| Crystal | System | Theory | Net spin on all the Si atoms [electrons] | Net spin on all the W atoms [electrons] |
|---|---|---|---|---|
| silicon | substitutional tungsten impurity, charge state 0, S = 1, approximately Td symmetry | DD-PBE0 on HSE06 geometries | 0.49 | 1.50 |